{"compound": "intermetallic IrAl", "space_group": "Pm-3m", "system": "at the lattice parameters of NiAl", "method": "PBE", "electronic density of states near the Fermi level (within about 0.2 eV) [states/eV per atom]": 0.196, "Fermi velocity averaged over the Fermi surface [10⁵ m/s]": 5.526}